WTeSe [P3̄m1, No. 164] / r²SCAN+D4 / magnetic moment per atom 0.0 μB per atom
LuTeBr [Pmmn, No. 59] / r²SCAN+D4 / magnetic moment per atom 0.0 μB per atom
AcPdPbBi [P4/nmm, No. 129] / r²SCAN / magnetic moment per atom 0.0 μB per atom
ScTaF8 [Pm-3m] / r²SCAN+rVV10 / magnetic moment per atom 0.0 μB per atom
NaVTeO5 [P21/c] / r²SCAN / magnetic moment per atom 0.0 μB per atom
Na₃VO₄ [Pmn2₁, No. 31] / r²SCAN / magnetic moment per atom 0.0 μB per atom
RbYZnSe₃ [Cmcm, No. 63] / r²SCAN / magnetic moment per atom 0.0 μB per atom
BaNi2Ga3 [Cmcm] / r²SCAN / magnetic moment per atom 0.0 μB per atom
NaGe₂N₃ [Imm2, No. 44] / r²SCAN / magnetic moment per atom 0.0 μB per atom
PtS₆Cl₂ [P2₁/c, No. 14] / vdW-DF3-opt2 / magnetic moment per atom 0.0 μB per atom
RhTeI [Pmmn, No. 59] / r²SCAN+rVV10 / magnetic moment per atom 0.0 μB per atom
RbPmF₄ [P4/mmm, No. 123] / r²SCAN (remark: 4f moments left out) / magnetic moment per atom 0.0 μB per atom
CdSeO₄ [I4₁/a, No. 88] / r²SCAN / magnetic moment per atom 0.0 μB per atom
Th₂N₂Se [P3̄m1, No. 164] / r²SCAN / magnetic moment per atom 0.0 μB per atom
YMo₆Se₈ [R3̄, No. 148] / r²SCAN / magnetic moment per atom 0.0 μB per atom
Mg₂Hf₂Pd [I4/mmm, No. 139] / GGA-PBEsol / magnetic moment per atom 0.0 μB per atom
La₃Ac [Pm3̄m, No. 221] / GGA-PBE / magnetic moment per atom 0.0 μB per atom
rock-salt LuS [Fm-3m] / r²SCAN+rVV10 / magnetic moment per atom 0.0 μB per atom
NbS₂Cl₂ [C2/m, No. 12] / r²SCAN+rVV10 / magnetic moment per atom 0.0 μB per atom
SrAl₂S₄ [P2₁/c, No. 14] / r²SCAN / magnetic moment per atom 0.0 μB per atom
Ni₆SbTe₂ [I4mm, No. 107] / GGA-PBEsol / magnetic moment per atom 0.0 μB per atom
chalcopyrite CuBSe2 [I-42d] / r²SCAN+rVV10 / magnetic moment per atom 0.0 μB per atom
Hg₂Cd₃Cl₁₀ [R3̄m, No. 166] / r²SCAN+rVV10 / magnetic moment per atom 0.0 μB per atom
ScCoSb [F4̄3m, No. 216] / r²SCAN / magnetic moment per atom 0.0 μB per atom